Simulation summary

a substrate-free HfO2 film with a thickness of 5 cation layers, cut parallel to the (111) plane of the polar Pca21 crystal (polar along c, peroxide formed by adding 4 O to each face of the 45 Å² cell) was studied in PBEsol on r²SCAN+rVV10 geometries (remark: not checked against measurements; the relaxation didn't fully converge; unsure, as the film's gap is nearly or fully closed in r2SCAN+rVV10; without spin, though a triplet is lower in r2SCAN+rVV10; includes the effect of the field from its faces' net charge), where its surface excess energy per unit area relative to the parent crystal and gaseous O2 at 0 K, averaged over both sides equals 1.948 J m-2, its formation energy relative to monoclinic P21/c bulk and gas-phase O2 at 0 K equals 606.1 meV per cation and its peroxide formation energy per added O, referenced to the clean slab and O2 (negative = exothermic) equals 0.369 eV.